First-principles data

[PBEsol] Si: the Si(001) surface with 1 Cl, 1 Ge and 3 Si added, structure facfaa: energy relative to the initial configuration = -1.69 eV